Computed values

| crystal | symmetry | method | remark | ΔHf [eV/atom] | observed |
|---|---|---|---|---|---|
| Ag2HgGeS3Te | #8 | HSE | - | -0.25 | - |
| Mo2WRu3Ni6 | C2/m | RPA@r2SCAN | - | 0.00 | - |
| NaHfS2 | #166 | r2SCAN+SOC | - | -1.69 | - |
| ZnGeO3 | Amm2 | HSE | doubtful: it includes the strain energy of another functional's geometry | -1.65 | - |
| K2LiNbO4 | #82 | GGA-PBEsol | - | -2.28 | - |
| Ga2InN2Sb | #8 | GGA-PBEsol | - | 0.00 | - |
| Sc2ZrTiCu8 | #139 | r²SCAN | - | -0.19 | - |
| rhombohedral lithium niobate | #161 | GGA-PBEsol | - | -2.68 | formation enthalpy = -1365.2 kJ/mol, or -2.8299 eV/atom (hexagonal, 298 K) |
| GaAl5N6 | #157 | PET-OMAD-S+D3(BJ) (machine-learned potential) | - | -1.41 | - |
| BaSnS3 | C2/m | AM05 | - | -1.05 | - |
| MgSn4SeTe4 | #107 | AM05 | - | -0.39 | - |
| VNi | #123 | optB86b-vdW | - | -0.20 | - |
| BaMgAu2 | #166 | r2SCAN+SOC | - | -0.71 | - |
| Al2Ni3In | R-3m | r²SCAN | - | -0.10 | - |
| Ni2AuGa | #65 | LDA | - | -0.21 | - |
| Ag2SiSe3 | #14 | SevenNet-0 (machine-learned potential) | - | -0.29 | - |
| Pb3SeTe2 | C2/c | MS1 | doubtful: it includes the strain energy of another functional's geometry | -0.40 | - |
| Be2SrAs2 | #164 | r²SCAN | - | -0.73 | - |
| Na2TiCrTe4 | #10 | WC | doubtful: it includes the strain energy of another functional's geometry | -0.64 | - |
| strontium carbonate | #44 | r²SCAN | - | -2.43 | SrCO3 (Pnma): formation enthalpy = -1220.1 kJ/mol, or -2.5291 eV/atom (298 K) |
| Li3SbSe4 | #121 | PET-OMAD-S (machine-learned potential) | - | -0.73 | - |
| thallium tungstate | #121 | HSE | - | -1.57 | Tl2WO4 (phase not stated): formation enthalpy = -1159 kJ/mol (298 K) |
| Nb2Cu3 | Immm | SevenNet-0 (machine-learned potential) | - | 0.12 | - |
| SrNi2B2N | I4/mmm | GGA-PBEsol | - | -0.64 | - |